Relaxed structures from a DFT study of B on Ga's site next to Zn on Ga's site in GaAs (F-43m)

They can include metastable forms, forms that only their symmetry keeps from distorting, and reference structures, such as a clean host or a free molecule. Many lattices were held, and may come from another functional. Learned potentials proposed many of the starting structures, and made any amorphous part.

A supercell with the defect (32 As, 1 B, 30 Ga and 1 Zn atoms, charge -1), relaxed in r2SCAN:
64
Lattice="0 0 -11.3358 11.3362 0 0 0 -11.3362 0" pbc="T T T"
Ga 5.674 -11.328 -11.332
Ga 2.834 -8.494 -11.328
Ga 8.5 -2.836 -11.328
As 1.408 -9.886 -9.897
As 7.093 -9.916 -9.909
As 4.227 -7.076 -9.892
As 9.92 -7.085 -9.916
As 7.121 -4.268 -9.89
As 1.42 -4.25 -9.92
As 4.255 -1.415 -9.917
As 9.935 -1.449 -9.9
Ga 2.833 -11.321 -8.503
Ga 5.678 -8.473 -8.489
Ga 5.686 -2.832 -8.501
Ga 8.532 0 -8.494
Ga 11.31 -8.472 -8.436
Ga 2.785 -5.653 -8.444
Ga 8.536 -5.697 -8.429
Ga 0.007 -2.892 -8.443
As 4.232 -9.888 -7.078
As 9.903 -9.912 -7.074
As 7.102 -7.106 -7.063
As 4.261 -4.247 -7.081
As 1.421 -1.417 -7.087
As 7.119 -1.438 -7.072
As 1.259 -6.927 -6.931
As 10.087 -4.424 -6.917
Ga 11.327 -11.319 -5.698
Ga 2.788 -8.444 -5.663
Zn 8.567 -8.446 -5.665
Ga 5.686 -5.681 -5.692
Ga 2.784 -2.885 -5.685
Ga 8.562 -2.89 -5.659
Ga 5.678 -11.323 -5.645
B 0.021 -5.673 -5.635
As 10.07 -6.919 -4.438
As 1.271 -4.393 -4.407
As 1.406 -9.909 -4.257
As 7.117 -9.881 -4.278
As 7.085 -4.253 -4.251
As 4.219 -1.444 -4.264
As 9.917 -1.401 -4.256
As 4.266 -7.085 -4.249
Ga 8.469 -11.316 -2.852
Ga 11.322 -8.414 -2.908
Ga 2.787 -5.675 -2.889
Ga 8.586 -5.661 -2.909
Ga 11.317 -2.88 -2.895
Ga 2.826 -11.332 -2.846
Ga 5.687 -8.529 -2.846
Ga 5.662 -2.83 -2.84
As 9.921 -9.886 -1.462
As 7.12 -7.076 -1.461
As 1.405 -1.44 -1.451
As 4.248 -9.918 -1.413
As 1.42 -7.087 -1.417
As 4.227 -4.259 -1.444
As 9.919 -4.247 -1.413
As 7.087 -1.42 -1.413
Ga 11.33 -11.324 -0.012
Ga 8.502 -8.498 -0.011
Ga 0.001 -5.67 0
Ga 5.676 -5.674 -0.006
Ga 2.832 -2.827 -0.011

A supercell with the defect (32 As, 1 B, 30 Ga and 1 Zn atoms, charge -1), relaxed in HSE06:
64
Lattice="0 0 -11.3358 11.3362 0 0 0 -11.3362 0" pbc="T T T"
Ga 5.673 -11.33 -11.333
Ga 2.833 -8.497 -11.328
Ga 8.5 -2.837 -11.329
As 1.407 -9.886 -9.896
As 7.09 -9.916 -9.91
As 4.224 -7.075 -9.894
As 9.92 -7.085 -9.914
As 7.123 -4.268 -9.89
As 1.418 -4.25 -9.919
As 9.935 -1.45 -9.901
As 4.254 -1.416 -9.917
Ga 2.833 -11.322 -8.503
Ga 5.676 -8.471 -8.49
Ga 5.686 -2.833 -8.501
Ga 8.532 -0.001 -8.497
Ga 11.312 -8.469 -8.433
Ga 2.782 -5.656 -8.443
Ga 8.541 -5.694 -8.425
Ga 0.006 -2.892 -8.441
As 4.231 -9.888 -7.079
As 9.906 -9.915 -7.078
As 7.097 -7.1 -7.067
As 4.258 -4.246 -7.083
As 1.422 -1.417 -7.087
As 7.12 -1.438 -7.073
As 1.255 -6.922 -6.925
As 10.095 -4.427 -6.91
Ga 11.328 -11.321 -5.698
Ga 2.787 -8.445 -5.663
Zn 8.569 -8.444 -5.663
Ga 5.683 -5.679 -5.692
Ga 2.783 -2.886 -5.683
Ga 8.564 -2.89 -5.659
Ga 5.676 -11.326 -5.646
B 0.026 -5.669 -5.637
As 10.083 -6.909 -4.442
As 1.267 -4.396 -4.413
As 1.407 -9.91 -4.256
As 7.111 -9.884 -4.275
As 7.086 -4.253 -4.252
As 4.218 -1.446 -4.264
As 9.916 -1.4 -4.256
As 4.264 -7.084 -4.249
Ga 8.468 -11.316 -2.851
Ga 11.324 -8.412 -2.91
Ga 2.785 -5.674 -2.89
Ga 8.591 -5.662 -2.912
Ga 11.317 -2.882 -2.897
Ga 2.827 -11.334 -2.844
Ga 5.686 -8.528 -2.843
Ga 5.664 -2.832 -2.839
As 9.922 -9.884 -1.463
As 7.122 -7.074 -1.461
As 1.405 -1.441 -1.451
As 4.246 -9.918 -1.413
As 1.42 -7.086 -1.416
As 4.226 -4.259 -1.445
As 9.92 -4.247 -1.414
As 7.086 -1.42 -1.413
Ga 11.331 -11.325 -0.012
Ga 8.502 -8.499 -0.009
Ga 0 -5.67 0
Ga 5.677 -5.673 -0.006
Ga 2.832 -2.829 -0.009

A supercell with the defect (32 As, 1 B, 30 Ga and 1 Zn atoms, charge -1), relaxed in PBEsol:
64
Lattice="0 0 -11.3358 11.3362 0 0 0 -11.3362 0" pbc="T T T"
Ga 5.673 -11.33 -11.333
Ga 2.834 -8.496 -11.328
Ga 8.498 -2.837 -11.327
As 1.405 -9.885 -9.896
As 7.091 -9.917 -9.908
As 4.226 -7.076 -9.891
As 9.919 -7.085 -9.915
As 7.125 -4.273 -9.886
As 1.419 -4.25 -9.92
As 9.936 -1.45 -9.9
As 4.254 -1.417 -9.917
Ga 2.832 -11.323 -8.505
Ga 5.679 -8.472 -8.489
Ga 5.688 -2.833 -8.502
Ga 8.533 0 -8.495
Ga 11.31 -8.468 -8.433
Ga 2.783 -5.655 -8.442
Ga 8.542 -5.698 -8.42
Ga 0.006 -2.894 -8.44
As 4.231 -9.888 -7.08
As 9.897 -9.905 -7.071
As 7.107 -7.112 -7.056
As 4.263 -4.248 -7.082
As 1.421 -1.416 -7.087
As 7.121 -1.438 -7.072
As 1.255 -6.922 -6.926
As 10.099 -4.432 -6.906
Ga 11.327 -11.317 -5.701
Ga 2.788 -8.446 -5.664
Zn 8.571 -8.445 -5.66
Ga 5.686 -5.682 -5.691
Ga 2.783 -2.887 -5.686
Ga 8.565 -2.892 -5.659
Ga 5.677 -11.324 -5.646
B 0.028 -5.675 -5.634
As 10.073 -6.916 -4.451
As 1.265 -4.396 -4.413
As 1.404 -9.909 -4.256
As 7.118 -9.874 -4.284
As 7.085 -4.253 -4.252
As 4.218 -1.446 -4.265
As 9.914 -1.395 -4.259
As 4.265 -7.085 -4.248
Ga 8.465 -11.313 -2.853
Ga 11.319 -8.411 -2.909
Ga 2.785 -5.672 -2.89
Ga 8.592 -5.662 -2.913
Ga 11.314 -2.88 -2.9
Ga 2.827 -11.333 -2.845
Ga 5.688 -8.527 -2.843
Ga 5.663 -2.83 -2.839
As 9.919 -9.884 -1.465
As 7.123 -7.073 -1.463
As 1.404 -1.441 -1.453
As 4.247 -9.918 -1.414
As 1.42 -7.087 -1.417
As 4.226 -4.259 -1.445
As 9.919 -4.247 -1.414
As 7.087 -1.42 -1.413
Ga 11.33 -11.324 -0.014
Ga 8.501 -8.499 -0.009
Ga 0.001 -5.67 0
Ga 5.677 -5.674 -0.005
Ga 2.831 -2.828 -0.01

A supercell with the defect (32 As, 1 B, 30 Ga and 1 Zn atoms, charge -1), relaxed in RPBE:
64
Lattice="0 0 -11.3358 11.3362 0 0 0 -11.3362 0" pbc="T T T"
Ga 5.672 -11.33 -11.333
Ga 2.832 -8.496 -11.327
Ga 8.498 -2.837 -11.326
As 1.403 -9.885 -9.894
As 7.09 -9.918 -9.908
As 4.224 -7.074 -9.892
As 9.919 -7.085 -9.915
As 7.126 -4.275 -9.885
As 1.419 -4.249 -9.92
As 9.939 -1.452 -9.9
As 4.254 -1.417 -9.917
Ga 2.832 -11.322 -8.505
Ga 5.677 -8.471 -8.49
Ga 5.688 -2.832 -8.503
Ga 8.533 -0.002 -8.498
Ga 11.311 -8.467 -8.431
Ga 2.782 -5.657 -8.441
Ga 8.544 -5.696 -8.417
Ga 0.003 -2.896 -8.438
As 4.231 -9.888 -7.079
As 9.895 -9.907 -7.073
As 7.106 -7.113 -7.057
As 4.262 -4.247 -7.083
As 1.421 -1.416 -7.087
As 7.124 -1.441 -7.071
As 1.254 -6.92 -6.924
As 10.105 -4.438 -6.903
Ga 11.327 -11.317 -5.701
Ga 2.786 -8.445 -5.666
Zn 8.573 -8.443 -5.653
Ga 5.685 -5.681 -5.693
Ga 2.782 -2.888 -5.683
Ga 8.569 -2.895 -5.662
Ga 5.677 -11.326 -5.648
B 0.032 -5.674 -5.635
As 10.08 -6.909 -4.453
As 1.264 -4.398 -4.415
As 1.404 -9.908 -4.255
As 7.116 -9.876 -4.283
As 7.085 -4.253 -4.252
As 4.217 -1.446 -4.266
As 9.914 -1.395 -4.258
As 4.265 -7.084 -4.248
Ga 8.463 -11.314 -2.852
Ga 11.317 -8.408 -2.911
Ga 2.784 -5.67 -2.891
Ga 8.593 -5.663 -2.914
Ga 11.316 -2.88 -2.901
Ga 2.826 -11.332 -2.846
Ga 5.686 -8.528 -2.842
Ga 5.662 -2.83 -2.84
As 9.921 -9.883 -1.466
As 7.124 -7.072 -1.464
As 1.402 -1.442 -1.454
As 4.245 -9.918 -1.412
As 1.42 -7.086 -1.417
As 4.226 -4.26 -1.445
As 9.919 -4.246 -1.414
As 7.086 -1.42 -1.412
Ga 11.33 -11.323 -0.014
Ga 8.5 -8.499 -0.009
Ga 0 -5.669 -0.001
Ga 5.677 -5.673 -0.006
Ga 2.831 -2.827 -0.011
